First-principles data

Within HSE, the (11-20) face of intermetallic FePd$_3$ (space group R-3m) (4.1 Å thick film) (remark: doubtful: the cells may be in different spin or electronic states, so their differences needn't come from the stated change) is found to have a net spin moment of 1.1 μB/atom. The (001) face of orthorhombic YNiO$_3$ (10.3 Å thick film) was studied in r2SCAN+rVV10, where its net spin moment equals 0.2 μB/atom. Within r²SCAN, the (001) surface of Fe8Sn (space group I4/mmm) (5.3 Å film) is found to have a net spin moment of 2.5 μB/atom. the cobalt thallium oxide Co$_3$Tl$_2$O$_8$ (space group C2/m) was studied in OFR2, where its net spin moment equals 0.1 μB/atom. Within vdW-DF-C09, the (11-20) surface of RhCo3Ni2 (space group P3m1) (3.8 Å film) is found to have a net spin moment of 1.3 μB/atom. A sheet of Mg2VI6 (space group C2/m) (2 layers) was studied in r2SCAN+D3(BJ), where its net spin moment equals 0.3 μB/atom. Within r²SCAN, Sm$_6$O$_6$TeS$_2$ (space group P-31m) is found to have a net spin moment of 2.0 μB/atom. intermetallic FeRhPd (space group P4/nmm) was studied in DFT-LDA, where its net spin moment equals 1.0 μB/atom. A thin film exposing the (001) face of rubidium titanium selenide RbTiSe$_2$ (approximately 8 Å thick, indexed in the unit cell of the ordered structure) was studied in r²SCAN, where its net spin moment equals 0.2 μB/atom. The (100) surface of KMnTe2 (space group I-4m2) (10.7 Å film) was studied in DFT-LDA, where its net spin moment equals 0.9 μB/atom. Within r²SCAN, intermetallic Ru$_5$Ni$_5$IrCo (space group Imm2) is found to have a net spin moment of 0.6 μB/atom. The (111) face of rubidium osmium fluoride Rb$_2$OsF$_6$ (space group Fm-3m) (14.9 Å thick film) was studied in HSE12, where its net spin moment equals 0.2 μB/atom. Within DFT-LDA, CrIrAl2 (space group Fm-3m) is found to have a net spin moment of 0.7 μB/atom. The (010) surface of LaCrS3 (space group Pnma) (7.5 Å film) was studied in AM05, where its net spin moment equals 0.6 μB/atom. Within SCAN+rVV10, VCrPt6 (space group P4/mmm) is found to have a net spin moment of 0.6 μB/atom. The (100) surface of La3Cu2Sn2 (space group Immm) (10.9 Å film) was studied in r²SCAN, where its net spin moment equals 0.2 μB/atom. A thin film exposing the (110) face of intermetallic YMnAu$_4$ (with a thickness of about 8 Å) was studied in AM05, where its net spin moment equals 0.7 μB/atom. Within GGA-PBEsol, intermetallic Rh$_3$Ni (space group Pm-3m) is found to have a net spin moment of 0.5 μB/atom. The (110) face of intermetallic FeCo$_4$ (space group I4/m) (13.2 Å thick film) was studied in HSE, where its net spin moment equals 2.2 μB/atom. Within r²SCAN, the (010) face of intermetallic RuCo$_4$Ni (space group Amm2) (6.3 Å thick film) is found to have a net spin moment of 1.7 μB/atom. Within HSE, NbVAs$_2$Te$_2$ (space group C2/c) is found to have a net spin moment of 0.3 μB/atom. The (001) face of vanadium silver sulfide V$_4$AgS$_8$ (space group I-4m2) (4.8 Å thick film) was studied in r²SCAN, where its net spin moment equals 0.4 μB/atom. Within GGA-PBEsol, the (100) face of zinc vanadium oxide ZnVO$_3$ (space group Pnma) (7.7 Å thick film) is found to have a net spin moment of 0.2 μB/atom. Within GGA-PBEsol, a thin film exposing the (110) face of intermetallic MnFe$_2$PdNi$_2$ (about 7 Å thick, orientation given in the ordered crystal's axes, with cobalt in place of the outermost manganese) is found to have a net spin moment of 1.6 μB/atom.